Simulation summary

At the TM level, As substituting for Te (site 1 of 2) in Cd3Hg3S4Te2 in P3m1 (1 out of 6) (remark: doubtful) shows a net spin magnetisation per cell of 0.120 μ_B and a largest on-site spin moment of 0.021 μ_B.

According to v2-sregTM, B substituting for Ge in Ca2GeO4 in Fddd (1 out of 4) has a net spin magnetisation per cell of 1 μ_B and a largest on-site spin moment of 0.197 μ_B.

At the optPBE-vdW level, Mn substituting for Sc (14-fold site) in Mg5Sc3 in Cmmm (1 out of 12) (remark: doubtful) shows a net spin magnetisation per cell of 3.095 μ_B.

According to WC, the neutral Al vacancy in La2FeAlO6 in I4/m (supercell size: 40 atoms) (remark: not the ground state) has a net spin magnetisation per cell of 15 μ_B and a largest on-site spin moment of 3.090 μ_B.